Within RS-DDH, Cs2KLaCl6 (Fm-3m, #225) is found to have a theoretical band gap of 8.23 eV. Within DFT-HSE06, Ce3Ni2O6 (I4/mmm) is found to have an average DOS within approximately ±0.4 eV of the Fermi level of 0.197 states/eV per atom, a spin polarization around the Fermi energy of 98.82 % and a maximum local spin moment of 0.839 μB. InGaPSb (Pmm2, #25) (ε_biax = +3% in the (100) plane, all other strains zero) was studied in DFT-r2SCAN, where its theoretical band gap equals 0.00 eV. CsErS2 (R-3m, #166) (ε_biax = +2.4% in the (0001) plane, all other strains zero) was studied in r2SCAN0, where its maximum local spin moment equals 2.954 μB. Within HSE06+D3, ZnAsS3 (C2/m) (+1% biaxial strain in the (001) plane) is found to have a maximum first-shell bond length around zinc of 2.596 angstrom and a (001) out-of-plane strain of -0.411 %. Within DFT-PBEsol, KRbCaZn2Se4 (Cm, #8) is found to have a lowest zone-center optical phonon frequency (negative if imaginary) of 57.83 cm^-1, an ε∞ (isotropic average) of 5.221 and a long-wavelength refractive index n∞ averaged over polarisation directions of 2.285. Hg2SeTe (R3m, #160) was studied in r2SCAN+rVV10, where its lowest zone-center optical phonon frequency (negative if imaginary) equals -49.02 cm^-1. CsHSe (P21/m, #11) was studied in DFT-PBEsol, where its static relative permittivity equals 6.7. K4IBrCl2F4 (Amm2) (-1.5% biaxial strain in the (001) plane) was studied in ωB97X, where its theoretical smallest valence-to-conduction band gap at the same k-point equals 8.352 eV. Si3Ge5 (Pmm2) was studied in DFT-r2SCAN, where its lowest zone-center optical phonon frequency (negative if imaginary) equals 83.01 cm^-1. Within DFT-PBEsol, As4SiS8 (F-43m, #216) (under 1 GPa) is found to have a theoretical smallest valence-to-conduction band gap at the same k-point of 1.705 eV. Within DFT-PBEsol, Ru2GaAl (P4/mmm) is found to have a formation enthalpy of -0.47 eV atom⁻¹.